DFT results

We ran DD-RSH-CAM on Ba on Ta's site in Ta3N5 (Cmcm) (on the 4c site with 6 N neighbours at a mean 2.08 Å) and found that its distance from the Ba atom to its nearest neighbour, N (charge +1) is 2.62 Å, its displacement of the Ba atom from the lattice site (charge +1) is 0.80 Å, its distance from the Ba atom to its nearest neighbour, N (charge -3) is 2.41 Å and its displacement of the Ba atom from the lattice site (charge -3) is 2.02 Å.